* Ru substituting for one Al atom at a depth of 1.1 Å in Al-terminated Al₃Ta(110): r2SCAN+rVV10 on rescaled rev-vdW-DF2 geometries (remark: the same calculation in rev-vdW-DF2 missed its lab check on pure metals) Ru-for-Al substitution energy vs. solid ruthenium and aluminum 0.65 eV, energy of segregation from the corresponding site 4.0 Å deep to this site (negative if favorable) -0.69 eV
* Hf_Cu defect 2.1 Å below the Cu(111) surface: RPBE on rescaled rev-vdW-DF2 geometries (remark: the same calculation in rev-vdW-DF2 missed its lab check on pure metals) Hf-for-Cu substitution energy vs. solid hafnium and copper 0.19 eV, energy of segregation from the corresponding site 4.1 Å deep to this site (negative if favorable) -0.08 eV
* single Ga-for-W substitution 5.1 Å under the terminating Si plane of tetragonal WSi₂(112): RPBE on rescaled rev-vdW-DF2 geometries (remark: the same calculation in rev-vdW-DF2 missed its lab check on pure metals) energy change on replacing one tungsten atom with gallium drawn from gaseous GaH₃ less 3/2 H₂, the removed atom going to solid tungsten 1.98 eV
* sulfur replacing one silicon atom in the topmost atomic plane of the cobalt/silicon-terminated (100) surface of CoSi, S relaxes off the site: rev-vdW-DF2 (remark: this method missed its lab check on pure metals; the clean slab may be magnetic) E_sub (S from H₂S(g) − H₂(g), Si to Si(s)) -0.22 eV